DFT results

With rev-vdW-DF2, we obtain for SiH3SiHSiH3* → SiH3SiH* + SiH3* on the Ni/Si-terminated NiSi(010) surface (b < a < c) (remark: not checked against measurements; the surface itself rearranges; an adsorbate has partly split; a pose with a barely broken bond is lower) a surface reaction energy ΔE, each adsorbate in its own cell of -0.51 eV. With optB88-vdW//rev-vdW-DF2, we obtain for the reaction Al(N(CH3)2)(Me-amd)* → Al(N(CH3)2)* + Me-amd* on Al-terminated Ni2Al3(10-11) (Me-amd: N,N'-dimethylacetamidinate) (remark: this method puts whole depositions too far uphill) a surface reaction energy ΔE, each adsorbate in its own cell of -0.12 eV.